Simulation summary

chalcopyrite magnesium germanium phosphide, Ag_Mg center, with 10% silver by r²SCAN => total magnetic moment per cell 0.926 Bohr magnetons, maximum spin magnetic moment on a single atom 0.122 Bohr magnetons
I2NbSe2, neutral Va_Nb center in a sheet, 30-atom simulation cell by vdW-DF-cx (remark: doubtful) => total magnetic moment per cell 0.000 Bohr magnetons, maximum spin magnetic moment on a single atom 0.001 Bohr magnetons
RhTeCl, neutral Rh vacancy in a sheet, 36-atom cell by r2SCAN+rVV10 => total magnetic moment per cell 1 Bohr magnetons, maximum spin magnetic moment on a single atom 0.197 Bohr magnetons
monoclinic CdNa2O4Pb (P2/m), Bi_Pb center, 1 of 4 replaced by GGA-PBEsol (remark: doubtful) => total magnetic moment per cell 0.161 Bohr magnetons, maximum spin magnetic moment on a single atom 0.030 Bohr magnetons
tetragonal Al2SSe2 (I4_1md), Cl_S center, 1 of 6 replaced by PBEsol+SOC (remark: doubtful) => total magnetic moment per cell 0.112 Bohr magnetons, maximum spin magnetic moment on a single atom 0.011 Bohr magnetons
Y7AuO12 (C2/c), far pair by r2SCAN+D3(BJ) => total magnetic moment per cell 4 Bohr magnetons, maximum spin magnetic moment on a single atom 0.879 Bohr magnetons
orthorhombic germanium dioxide (Ima2), Bi_Ge center, 1 of 12 replaced by r²SCAN => total magnetic moment per cell 1 Bohr magnetons, maximum spin magnetic moment on a single atom 0.343 Bohr magnetons
orthorhombic CrN4Ti3 (Pmmm), W_Ti center (site 2 of 2), 1 of 12 replaced by r²SCAN (remark: doubtful) => total magnetic moment per cell 10.18 Bohr magnetons